DFT results

compound & system & functional & remark & formation energy at the most stable site in charge state +2 [eV] & formation energy at the most stable site in charge state 0 [eV] \\
\hline
O-site vacancy in a low-density amorphous InGaZnO$_4$ model (5.24 g/cm³) & mean over samples, E$_F$ = E$_c$, versus ½O$_2$ & HISS & a learned potential made the glass; not checked against measurements & 3.22 & 2.68 \\